{"compound": "GaB2As2Sb", "space_group": "P3m1, No. 156", "method": "DFT (PBEsol)", "formation enthalpy [eV/atom]": 0.13}
{"compound": "Sc4ZrCu", "space_group": "P4/mmm, No. 123", "method": "rev-vdW-DF2", "remark": "doubtful: it includes the strain energy of another functional's geometry", "formation enthalpy [eV/atom]": -0.08}
{"compound": "TmBi2O4I", "space_group": "P4/mmm, No. 123", "method": "DFT (PBEsol)", "formation enthalpy [eV/atom]": -1.89}
{"compound": "ZnSnAsSb", "space_group": "I2_12_12_1, No. 24", "method": "DFT (r2SCAN)", "formation enthalpy [eV/atom]": -0.16}
{"compound": "Ir3Ni3Ge2Si", "space_group": "P-62m, No. 189", "method": "DFT (r2SCAN)", "formation enthalpy [eV/atom]": -0.28}
{"compound": "KBaHf2O6", "space_group": "Fm-3m, No. 225", "method": "DFT (r2SCAN)", "remark": "doubtful", "formation enthalpy [eV/atom]": -3.17}
{"compound": "Cd4S3Se", "space_group": "Cm", "method": "r²SCAN+D3(BJ)", "remark": "doubtful: it includes the strain energy of another functional's geometry", "formation enthalpy [eV/atom]": -0.82}
{"compound": "Zn4SnS5", "space_group": "I4/mmm, No. 139", "method": "hybrid DFT (HSE06)", "formation enthalpy [eV/atom]": -0.52}
{"compound": "HfZrTiS6", "space_group": "P312, No. 149", "method": "rVV10", "formation enthalpy [eV/atom]": -1.60}
{"compound": "PdNi2Ge4", "space_group": "R-3m, No. 166", "method": "RPA@r²SCAN", "formation enthalpy [eV/atom]": -0.20}
{"compound": "YAlHfN2", "space_group": "C2/m, No. 12", "method": "optB88-vdW", "remark": "doubtful: it includes the strain energy of another functional's geometry", "formation enthalpy [eV/atom]": -1.44}
{"compound": "La2AgPt5Al4", "space_group": "Cmmm, No. 65", "method": "PET-OMat-S (machine-learned potential)", "formation enthalpy [eV/atom]": -0.97}
{"compound": "ZrAg5O3", "space_group": "P31m, No. 157", "method": "AM05", "formation enthalpy [eV/atom]": -0.79}
{"compound": "HfTi2Se6", "space_group": "R-3", "method": "DFT (PBEsol)", "remark": "doubtful: it includes the strain energy of another functional's geometry", "formation enthalpy [eV/atom]": -1.16}
{"compound": "SrRh2GeP", "space_group": "I4mm, No. 107", "method": "BEEF-vdW", "remark": "doubtful: it relaxed to a cell whose proportions differ from the given one's by over 8%", "formation enthalpy [eV/atom]": -0.85}
{"compound": "TiTa5C3", "space_group": "R3, No. 146", "method": "DFT-LDA", "remark": "doubtful: it includes the strain energy of another functional's geometry", "formation enthalpy [eV/atom]": -0.64}
{"compound": "InGa2BAs4", "space_group": "Cm", "method": "hybrid DFT (HSE06)", "formation enthalpy [eV/atom]": -0.18}
{"compound": "PtPbAsO6", "space_group": "P312, No. 149", "method": "hybrid DFT (HSE06)", "formation enthalpy [eV/atom]": -0.88}
{"compound": "MgCd3S4", "space_group": "P3m1, No. 156", "method": "vdW-DF-cx", "formation enthalpy [eV/atom]": -0.98}
{"compound": "TiAuAl", "space_group": "P63/mmc", "method": "PET-OMat-S (machine-learned potential)", "formation enthalpy [eV/atom]": -0.53}
{"compound": "Al7GaP3As4Sb", "space_group": "Pm, No. 6", "method": "PET-OMat-S+D3(BJ) (machine-learned potential)", "formation enthalpy [eV/atom]": -0.39}
{"compound": "Hf4Nb4Ni3Pd", "space_group": "I4mm", "method": "SevenNet-0 (machine-learned potential)", "formation enthalpy [eV/atom]": -0.28}
{"compound": "tetragonal LaVO4", "space_group": "I41/amd", "method": "hybrid DFT (HSE06)", "remark": "doubtful: it includes the strain energy of another functional's geometry", "formation enthalpy [eV/atom]": -3.16}
{"compound": "Ba2Lu2O5", "space_group": "P4/mmm, No. 123", "method": "optB88-vdW", "remark": "doubtful: it includes the strain energy of another functional's geometry", "formation enthalpy [eV/atom]": -3.41}
{"compound": "Zr8AsP3", "space_group": "I4mm, No. 107", "method": "DFT (r2SCAN)", "formation enthalpy [eV/atom]": -1.07}
{"compound": "GaY2ScN4", "space_group": "Cm, No. 8", "method": "DFT-LDA", "formation enthalpy [eV/atom]": -1.67}
{"compound": "TaNb2TiN4", "space_group": "P3m1, No. 156", "method": "N12", "remark": "doubtful: it includes the strain energy of another functional's geometry", "formation enthalpy [eV/atom]": -1.16}
{"compound": "SrAlPd2Ga", "space_group": "I-4m2", "method": "PET-OMAD-S (machine-learned potential)", "formation enthalpy [eV/atom]": -0.68}
{"compound": "Ta2V3Mo", "space_group": "R-3m, No. 166", "method": "DFT (r2SCAN)", "formation enthalpy [eV/atom]": -0.18}
{"compound": "InGa3Sb2As2", "space_group": "Pmm2, No. 25", "method": "DFT-LDA", "formation enthalpy [eV/atom]": -0.19}
{"compound": "Ga2Al4P3As3", "space_group": "P3m1, No. 156", "method": "DFT (PBEsol)", "formation enthalpy [eV/atom]": -0.44}
{"compound": "Ge3Bi2Se2Te4", "space_group": "R3m, No. 160", "method": "r²SCAN+rVV10", "formation enthalpy [eV/atom]": -0.13}